DFT results

formula  symmetry  theory  calculated band-gap energy [eV]
rhombohedral Au3Cs2Se2Cl  R-3m, no. 166  GGA-PBE  1.8